First-principles data

## low-density a-InGaZnO4 model with ρ = 5.24 g·cm⁻³, O atom (bonded to 3 In and 1 Zn; 3.81 Å from the defect) at an O vacancy (charge +2; the missing O was bonded to 1 In, 1 Ga and 1 Zn; nearest metals In at 2.3 Å, Zn at 2.4 Å, Ga at 2.8 Å, In at 3.1 Å and Ga at 3.4 Å)
r2SCAN results
remark: such values missed their lab check; a learned potential made the glass
C_Q(¹⁷O): 3.47 MHz
asymmetry parameter η of the electric field gradient tensor: 0.14

## gallium(III) antimonide in No. 216, extrinsic Frank partial, Burgers vector b = 1/3⟨111⟩, dislocation line ∥ ⟨110⟩, stacking fault plane (111), most stable core found, periodic dipole array, core–core distance 22 Å
r2SCAN results
remark: not checked against measurements
lower bound of the signed atomic volume change (Voronoi, vs. bulk) at the antimony core: -10.9 %
most positive relative deviation of an atom's Voronoi cell volume from its bulk value at the Sb core: 11.2 %

## bare Cu(111) slab, reaction CoCp2 → Co(C5H5)* + C5H5* (CoCp2 = bis(cyclopentadienyl)cobalt) at a full inhibitor layer of acetylacetone (enol) (bound by Hacac → C5H7O2* + ½ H2; 2.7 per nm²), 1.48 nm² periodic slab, gas held at 10 Pa
transition-state theory on rev-vdW-DF2//r2SCAN+rVV10 results
remark: not checked against measurements; a spectator ligand has slipped on or left its metal; from a constrained structure, not a true saddle; the inhibitors move aside, over an unknown barrier; with estimated vibrations
Arrhenius Ea of the reaction from the adsorbed state at 250 °C: 1.90 eV
log10 of the rate constant from the adsorbed state in s⁻¹ at 250 °C: -5.6
log10 kr (reverse reaction, kr in s⁻¹) at 250 °C: 0.9
log10(r_fwd / s⁻¹) per site at 250 °C, reverse reaction neglected: -12.6

## nickel monoaluminide in No. 221, Ru substituting for Ni at the (112) antiphase boundary, R = 1/2[11-1]
r2SCAN results
remark: not checked against measurements
E_seg at the site nearest the fault plane, negative for binding: 0.133 eV
segregation energy at the lowest-energy site near the fault (negative = bound): -0.071 eV

## the first intermediate in the aqueous cleavage of the Si-P bond of SiH2(OH)-PH2 (a cluster model of phosphorus-doped silicon) by F⁻, 3 further explicit waters, etchant at 1 mol/L, associative path; at this point: adduct
ωB97M-V/SMD//B3LYP-D4 results
Si-P Wiberg bond order (bond to the leaving group): 0.90
IAO atomic charge at the Si centre: 1.05 e
leaving-phosphorus IAO charge: -0.24 e
Si-F Wiberg bond order (new bond): 0.37

## one Cu atom on free-standing monolayer h-BN with a four-atom hole (one N and its three neighbours) whose 6 rim atoms are replaced by O
HSE06+rVV10 on r2SCAN+rVV10 geometries results
remark: the same calculation in r2SCAN+rVV10 missed its lab check
E_ads at the most favorable site, referenced to the isolated atom, positive for binding: 0.23 eV
transition-state energy for penetration relative to the free atom: 0.26 eV
energy of the lowest-energy site referenced to the adatom on the pristine sheet: 0.02 eV
energy difference between the penetration transition state and an adatom on the pristine sheet, positive if the transition state is higher: 0.51 eV

## F/Mo(110) with 28.6 F atoms nm⁻² adsorbed on the originally clean surface, reaction F(g) → F(surface), 0.84 nm² surface cell
RPBE//r2SCAN+rVV10 results
remark: r2SCAN+rVV10 missed its lab check; a rebuilt layer, which a real surface needn't reach
average ΔE of reaction over the coverage range from zero to the present coverage: -4.05 eV

## clean TiN(100), C atom (bonded to N and 2 C; 4.2 Å above the adsorbate-free surface's top heavy atom) of intact adsorbed benzotriazole, coverage 0.86 × 10¹⁴ cm⁻²
PBEsol ΔSCF on r2SCAN+rVV10 geometries results
remark: its lab check passed, but had no case like this; the hole is probably overscreened in this small cell; a charge-transfer final state, so the main line may lie higher
C 1s binding energy (referenced to the Fermi level, calibrated to one measured line): 286.52 eV

## m-hafnium(IV) oxide, Al_Hf defect, charge +1, spin 1, about C1 symmetry, nucleus: O with 1 Al at 1.99 Å and 3 Hf at 2.20 to 2.55 Å, 3.07 Å from the atom with the most spin
r2SCAN on HSE06 geometries results
remark: a lower, rearranged state exists; in a test radical the isotropic part was over 25% off the all-electron value
a_iso(¹⁷O): -9.13 MHz
¹⁷O anisotropic hfi parameter (A∥ − a)/2: -7.66 MHz

## reaction RhCp(CO)2* → Rh(cyclo[CCHCHCHCH])(CO)2* + H* on Rh(111)
r2SCAN+rVV10//rev-vdW-DF2 results
remark: the same calculation in rev-vdW-DF2 missed its lab check; it probably has a faster way to split; the slab's lower magnetic state isn't used
activation barrier relative to the adsorbed reactant: 0.44 eV
apparent activation energy relative to the gas-phase reactant: -3.20 eV

## IrAl in No. 221, V_Ir–O complex, O neighbouring 4 Al and 1 Ir, vacancy creation included, O from H2O precursor giving off H2, Ir removed to its elemental phase
r2SCAN+rVV10 on rescaled r2SCAN geometries results
remark: not checked against measurements; the real crystal is probably full of vacancies, unlike this ideal one
solution energy without ZPE correction: 1.36 eV
dissolution energy with r2SCAN zero-point correction: 1.12 eV

## alpha-Al2O3 in R-3c, Ga on Al's site next to N on O's site, charge -1
r2SCAN results
remark: such values missed their lab check, which had only other elements
defect-induced change in the 2p binding energy of one aluminum atom 2.2 Å from the center of the defect (initial-state model, relative to the perfect crystal): -0.97 eV
defect-induced change in the 2p binding energy of one aluminum atom 2.4 Å from the center of the defect (initial-state model, relative to the perfect crystal): -1.01 eV
defect-induced change in the 2p binding energy of one aluminum atom 2.6 Å from the center of the defect (initial-state model, relative to the perfect crystal): -0.95 eV
defect-induced change in the 2p binding energy of one aluminum atom 3.2 Å from the center of the defect (initial-state model, relative to the perfect crystal): -0.47 eV

## SiCl2I(ads) → SiCl2(ads) + I(ads) on Si-terminated tetragonal MoSi2(112)
rev-vdW-DF2 results
TS Si···I distance (bond cleavage): 3.05 Å
ν‡ (magnitude of the imaginary frequency, fixed slab): 11 cm⁻¹
Q_ads^TS (Bader, net): -0.50 e
ΔE_ZPE‡ for the forward reaction: -0.02 eV

## zinc blende carborundum, Pb_Si defect, neutral, defect concentration 1 × 10²⁰ cm⁻³
PBEsol (partly with r2SCAN force constants) + T-matrix and Boltzmann transport results
remark: the same calculation in r2SCAN missed its lab check; from a small supercell, whose images affect the defect strongly
phonon thermal conductivity at 200 K: 194 W/m·K
phonon thermal conductivity at 400 K: 137 W/m·K
phonon thermal conductivity at 600 K: 104 W/m·K

## In2O3(111) (bixbyite phase, fluorinated, 3.4 μ-F/nm²) + 4.5 adsorbed HF/nm², 1.78 nm² surface cell
r2SCAN+rVV10 results
remark: a rebuilt layer, which a real surface needn't reach
E_VBM − E_vac for the upper half of the slab: -7.69 eV
conduction band minimum of the slab's upper half relative to vacuum: -5.79 eV

## bare W(110) slab, isopropoxodimethylaluminium adsorbed on a full inhibitor layer of acetylacetone (enol) (bound by Hacac → C5H7O2* + ½ H2; 2.7 per nm²), less one molecule per cell,, 1.48 nm² periodic slab, gas held at 10 Pa
transition-state theory on optB88-vdW//r2SCAN+rVV10 results
remark: not checked against measurements; with estimated vibrations
log10 θ_mol,eq (fractional, non-reactive) at 250 °C: 0.0

## the reaction CHNH2* → CNH2* + H* on Ni/Si-terminated NiSi(111)
r2SCAN+rVV10//rev-vdW-DF2 results
remark: the same calculation in rev-vdW-DF2 missed its lab check
activation barrier relative to the adsorbed reactant: 1.48 eV

## *CHNH → *HCN + *H over Ni(111)
harmonic transition-state theory on r2SCAN+rVV10//rev-vdW-DF2 results
remark: the same calculation in rev-vdW-DF2 missed its lab check on barriers
log10 of the forward rate constant in s⁻¹ at 200 °C: 2.4
log10 of the forward rate constant in s⁻¹ at 300 °C: 4.4
log10 of the forward rate constant in s⁻¹ at 400 °C: 5.8
log10 kb (s⁻¹ per site, unit coverages) at 300 °C: 0.6

## amorphous In-Ga-Zn oxide (In:Ga:Zn = 1:1:4), O atom (neighbours Ga at 1.84 Å (which has 4 O), Zn at 1.99 Å (4 O), Zn at 2.02 Å (4 O)), defect-free, quenched sample 1, 1 eV broadening, energy scale calibrated to ZnO's measured peak
r2SCAN with a full core hole results
remark: not checked against measurements; a learned potential made the glass
peak absorption cross section at the oxygen K edge (1st peak out of 4): 1.04 Mb
σ_peak (O K-edge, 2nd of 4 peaks): 0.74 Mb
absolute height of the 3rd of 4 oxygen K-edge absorption peaks: 0.72 Mb
absolute height of the 4th of 4 oxygen K-edge XAS peaks: 0.49 Mb

## ferroelectric Pca21-phase ZrO2 with uncompensated V_O (1.56% of O sites), -2% biaxially strained (001) film, modeled with a cell of Zr32O63
r2SCAN+rVV10 results
remark: not checked against measurements
unit-cell parameter a: 5.165 Å
cell length b: 4.960 Å
c-axis lattice parameter: 5.145 Å

## the aqueous cleavage of the Ge-Ge bond of GeH(SiH3)2-GeH3 (a cluster model of SiGe) by OH⁻, 3 further explicit waters, etchant at 1 mol/L, direct path with no adduct
LC-ωPBE-D3(BJ)/SMD//B3LYP-D4 results
remark: this method missed its lab check; the change with temperature is unreliable; ωB97M-V's barriers for Ge and SiGe are far above those from measured etch rates
log10 of the pseudo-first-order Eyring rate constant per bond in s⁻¹ at 80 °C and 1 mol/L etchant: -7.3

## sphalerite-structure AlN:In (33.3 at.% of cations), relaxed lattice parameters and positions (zero stress), one Al32In16N48 SQS, no configurational averaging
HSE06 on r2SCAN+rVV10 geometries results
remark: this method missed its lab check
calculated energy gap (counting any defect levels): 3.03 eV

## PF3/α-cristobalite SiO2(101), single-silanol density 4.9 nm⁻², coverage 0.61 × 10¹⁴ cm⁻², molecular state
RPBE-D3//r2SCAN+rVV10 results
remark: the same calculation in r2SCAN+rVV10 missed its lab check
adsorbate binding energy Eb (more negative = stronger binding): -0.23 eV

## H interstitial in amorphous In-Zn-O (In:Zn = 1:5), 24 potential electron traps sampled, Fermi level at the conduction band bottom
HISS results
remark: a learned potential made the glass
fraction of sites for which q = +1 is the stable charge state: 100 %